Calculated properties

Compound  Symmetry  System  Functional  ΔV/V [%]
W2SSeTe2  P3m1, No. 156  at 1 GPa  r²SCAN+rVV10  -2.188
AlScP2  P3m1, No. 156  at 4 GPa  PBE  -5.088
MgZn2O3  P-3m1  at 6 GPa  PBE  -3.398
Sn5Li13  P-3m1, No. 164  at 3 GPa  r2SCAN  -7.929
Mn3SnN  R-3m  at 4 GPa  PBE  -3.740
CdB2HfO6  R-3, No. 148  at 1.5 GPa  PBEsol  -1.073
B6P  R-3m, No. 166  at 1.5 GPa  PBE  -0.745
Ta4CN3  R-3m, No. 166  at 5 GPa  PBEsol  -1.470